Calculated properties

Compound	Space group	Functional	Remark	Effective mass of electrons [m0]
Sc3Ga3WO12	No. 146	r²SCAN	doubtful	3.44